With r2SCAN, we obtain for the asymmetric 48.2° grain boundary (5 -7 1)/(-1 -1 1) (Σ15) in L12 Ni3Si an area-normalized excess volume of 0.19 Å, a nearest-neighbour Si–Si spacing (minimum) of 2.47 Å, a closest Si-Ni approach of 2.18 Å and a nearest-neighbour Ni–Ni spacing (minimum) of 2.30 Å.

With r2SCAN-D4/SMD//B3LYP-D4, we obtain for the reaction in which HF₂⁻, accompanied by NH₄⁺, splits the Si–N bond of the silicon nitride model fragment Si(OH)₃-N(SiH₃)₂ in an aqueous medium (with 3 extra water molecules treated explicitly, 1 mol L⁻¹ preassembled etchant, via an associative pathway) (remark: this method missed its lab check) a relative Gibbs energy of the pre-reactive complex (25 °C, separated reactants as zero) of 10.6 kJ mol⁻¹, a ΔG‡(TS1) vs. separated reactants (Si–F formation + H transfer, 25 °C) of 46.6 kJ mol⁻¹, a Gibbs free energy of the first intermediate (adduct) relative to the separated reactants at 25 °C of 27.7 kJ mol⁻¹, a free energy of the hydrogen-transfer transition state TS2 with respect to the isolated reactants at 25 °C of 64.7 kJ mol⁻¹, a relative Gibbs energy of the adduct INT2 (25 °C, separated reactants as zero) of 23.1 kJ mol⁻¹ and a ΔG‡ for Si-N bond cleavage via TS3 measured from the separated reactants at 25 °C of 22.9 kJ mol⁻¹.